LAK on r²SCAN geometries run on amorphous InGaZnO4 with a low mass density of 5.24 g cm⁻³, O atom (bonded to 1 In, 2 Ga and 1 Zn at 1.85 to 2.36 Å), defect-free, melt-quenched sample 3 (remark: such values missed their lab check; a learned potential made the glass) finished: quadrupole coupling C_Q of ¹⁷O = -2.95 MHz